GdLuO3 in R-3
functional: r2SCAN
ρ_calc: 8.76 g/cm^3
signed distance to the hull of all other phases (positive above): 47 meV/atom
energy of cohesion: 7.12 eV per atom

Tm₂Zr₂O₅Te₂ in #139
functional: a learned potential, on a structure that the potential relaxed and DFT didn't
V_MLIP (MLIP-relaxed geometry, not DFT-relaxed): 19.26 Å3/atom
formation energy from a machine-learning potential on its own relaxed structure without DFT relaxation: -3.089 eV per atom
machine-learned force field energy above the hull of competing phases (MLFF-optimised geometry, not optimised by DFT): 91 meV/atom

Cr3PtN in Pm-3m
functional: PBEsol
average volume per atom: 11.1 Å3/atom

AuCu3-type ThSn₃
functional: r2SCAN
magnetic moment per atom: 0.00 μB per atom

Ge₂SiO₆ in #122
functional: PBE
average volume per atom: 16.2 Å3/atom

Tl₂C₆S in #166
functional: r2SCAN+rVV10
formation energy per atom: -0.11 eV per atom

Mg₇Bi₅ in #166
functional: r2SCAN+rVV10
incompressibility: 41 GPa

HfCd in Pm-3m
functional: r2SCAN
incompressibility: 111 GPa

BeCoSiO₄ in #82
functional: r2SCAN+U
largest local moment: 2.54 μ_B
spontaneous magnetization: 0.00 T
energy by which FM order is favored over the best competing order: -2.4 meV per magnetic atom

Mg₃N₂ in #164
functional: r2SCANh
formation energy per atom: -0.79 eV per atom
experimental value: Mg3N2 (α, Ia-3): formation enthalpy -461.1 kJ/mol (298 K)

SrNbB4 in P6/mmm, no spin
functional: r2SCAN
shear modulus μ: 171 GPa
Young's modulus of elasticity: 389 GPa

Rb₂CrBr₄ in #123
functional: r2SCAN+rVV10
largest local moment: 3.48 μ_B
spontaneous magnetization: 0.00 T
energy by which FM order is favored over the best competing order: -17 meV per magnetic atom

RbMgBi in #129
functional: PBE
magnetic moment per atom: 0.00 μB per atom

NiCuAl₂ in #225
functional: PBE
calculated VBM–CBM gap: 0.00 eV

NiFe₂O₄ in #160
functional: PBE+U
largest local moment: 3.88 μ_B
spontaneous magnetization: 0.76 T
energy by which FM order is favored over the best competing order: -147 meV per magnetic atom
experimental value: NiFe2O4 (inverse spinel, Fd-3m): ordered moment 4.73 μB (for Fe, octahedral B site, neutron diffraction); NiFe2O4 (spinel, Fd-3m): saturation magnetisation 0.34 T (293 K)

Cs₂Mn₂V₂O₉ in #166
functional: r2SCAN+U
ρ_calc: 3.95 g/cm^3
signed distance to the hull of all other phases (positive above): 74 meV/atom

Gd₅Mo₂O₁₂ in #12
functional: PBE
largest local moment: 6.80 μ_B
spontaneous magnetization: 0.00 T
energy by which FM order is favored over the best competing order: -6 meV per magnetic atom

Sm₂CrN₃ in #71
functional: PBE
remark: 4f levels left out
calculated VBM–CBM gap: 0.00 eV

RbYbPt₈ in #191
functional: r2SCAN
formation energy per atom: -0.22 eV per atom

Tl2TeI6 in P4/mnc
functional: r2SCAN+rVV10
ρ_calc: 5.99 g/cm^3
signed distance to the hull of all other phases (positive above): 21 meV/atom
energy of cohesion: 2.17 eV per atom

SbAsBr5F3 in P1
functional: r2SCAN+rVV10
calculated VBM–CBM gap: 1.33 eV

Mn₂F₇ in #5
functional: r2SCAN+rVV10
average volume per atom: 11.7 Å3/atom

NaMn₂O₃(OH) in #36
functional: r2SCAN+U+rVV10
ρ_calc: 4.18 g/cm^3
signed distance to the hull of all other phases (positive above): 35 meV/atom

K₂HgAs₂ in #60
functional: r2SCAN
average volume per atom: 36.8 Å3/atom

MoSiO₅ in #9
functional: r2SCAN
ρ_calc: 3.78 g/cm^3
signed distance to the hull of all other phases (positive above): 65 meV/atom
energy of cohesion: 5.91 eV per atom

CaMg₂Bi₂ in #164
functional: r2SCAN
ρ_calc: 5.59 g/cm^3
signed distance to the hull of all other phases (positive above): -92 meV/atom
energy of cohesion: 2.72 eV per atom
experimental value: density 5.8 g/cm³ (Al2CaSi2 type, direct density measurement)

KHgF₃ in #161
functional: HSE06
calculated direct gap Eg^dir: 2.82 eV

AsCl9 in P-1
functional: r2SCAN+D4
calculated direct gap Eg^dir: 1.70 eV

AgPtAsS2 in Cmc21
functional: r2SCAN+rVV10
ρ_calc: 7.67 g/cm^3
signed distance to the hull of all other phases (positive above): -7 meV/atom
energy of cohesion: 4.07 eV per atom

EuPd3 in Pm-3m
functional: r2SCAN
ρ_calc: 10.92 g/cm^3

KFeF3 in Pm-3m
functional: r2SCAN
ρ_calc: 3.65 g/cm^3
signed distance to the hull of all other phases (positive above): 16 meV/atom
energy of cohesion: 4.31 eV per atom

Li₂BiFe₃O₈ in #166
functional: r2SCAN+U
magnetic moment per atom: 0.00 μB per atom